DFT results

Crystal & Case & Method & Remark & ΔE_r (each adsorbed species calculated separately) [eV] \\
\hline
the reaction RuO(dmpd)* → RuO* + dmpd* on Ru(0001) & dmpd: 2,4-dimethylpentadienyl & rev-vdW-DF2 & this method puts whole depositions too far uphill & -0.04 \\
Langmuir–Hinshelwood step Al(CH₃)₃Cl* + MoCl₃* → Al(CH₃)₂Cl* + Mo(CH₃)Cl₃* on Mo(111) & - & r2SCAN+rVV10//rev-vdW-DF2 & this method puts whole depositions too far uphill & -1.16 \\